Simulation summary

| compound | case | functional | remark | percentage contribution of aluminum to the conduction band minimum (CBM) [%] | conduction-band-edge spin splitting ΔEc (minority − majority) [eV] |
|---|---|---|---|---|---|
| SiC (polytype 4H, P63mc) with 3.8×10²⁰ cm⁻³ of Al impurities at 0.781% occupancy of the C sublattice | neutral impurity under periodic boundary conditions, cubic-like (k) site surrounded by 4 Si, site-symmetry group 3m, cell held at the undoped r2SCAN lattice, without spin-orbit coupling | LAK on r2SCAN geometries | not checked against measurements; another form is close in energy, and other methods may prefer it | 0.6 | 0.008 |